Simulation summary

Calculations on RaPuCl6 (R-3) with r²SCAN+rVV10 yield a Pu-projected spin moment magnitude from a calculation with spin-orbit coupling of 3.67 μB and a total spin moment M_spin with spin–orbit coupling (SOC) of 3.84 μB per formula unit.
Calculations on Cs3Li2UBr9 (P-3m1) with r²SCAN+U yield a U-projected spin moment magnitude from a calculation with spin-orbit coupling of 1.85 μB and a total spin moment M_spin with spin–orbit coupling (SOC) of 1.90 μB per formula unit.
With r²SCAN+rVV10, we obtain for PtEuBr6 (C2/c, no. 15) a Eu-projected spin moment magnitude from a calculation with spin-orbit coupling of 6.74 μB and a total spin moment M_spin with spin–orbit coupling (SOC) of 6.90 μB per formula unit.
With r²SCAN+rVV10, we obtain for Bi2La4Sb (I-42d, no. 122) a La-projected spin moment magnitude from a calculation with spin-orbit coupling of 0.22 μB and a total spin moment M_spin with spin–orbit coupling (SOC) of 2.14 μB per formula unit.
Calculations on Pa6NCl15 (Im-3m) with r²SCAN+rVV10 yield a Pa-projected spin moment magnitude from a calculation with spin-orbit coupling of 0.50 μB and a total spin moment M_spin with spin–orbit coupling (SOC) of 3.76 μB per formula unit.
Calculations on PtRh3Ni (C2/m, no. 12) with r2SCAN yield a Ni-projected spin moment magnitude from a calculation with spin-orbit coupling of 0.93 μB, a Pt-projected spin moment magnitude from a calculation with spin-orbit coupling of 0.19 μB and a total spin moment M_spin with spin–orbit coupling (SOC) of 1.83 μB per formula unit.
With r2SCAN, we obtain for PtRhNiHf (Pmmm, no. 47) a Ni-projected spin moment magnitude from a calculation with spin-orbit coupling of 0.53 μB, a Rh-projected spin moment magnitude from a calculation with spin-orbit coupling of 0.21 μB and a total spin moment M_spin with spin–orbit coupling (SOC) of 0.65 μB per formula unit.
With r²SCAN+rVV10, we obtain for CsMnCmSe3 (Cmcm, no. 63) a Mn-projected spin moment magnitude from a calculation with spin-orbit coupling of 4.14 μB and a Cm-site μ_spin magnitude (incl. SO coupling) of 6.57 μB.
With r²SCAN+rVV10, we obtain for PuCa2TlBr8 (P2/m, no. 10) a Pu-projected spin moment magnitude from a calculation with spin-orbit coupling of 4.64 μB and a total spin moment M_spin with spin–orbit coupling (SOC) of 4.86 μB per formula unit.
With r²SCAN+U+rVV10, we obtain for Fe2SbBr8 (C2/m, no. 12) a Fe-projected spin moment magnitude from a calculation with spin-orbit coupling of 3.59 μB.
With r2SCAN, we obtain for TaNb2Mn8Al (P3m1) a Nb-projected spin moment magnitude from a calculation with spin-orbit coupling of 0.20 μB and a Mn-projected spin moment magnitude from a calculation with spin-orbit coupling of 2.74 μB.
Calculations on NpPt3Rb2O12 (R-3m, no. 166) with r2SCAN yield a Pt-projected spin moment magnitude from a calculation with spin-orbit coupling of 0.24 μB and a total spin moment M_spin with spin–orbit coupling (SOC) of 2.55 μB per formula unit.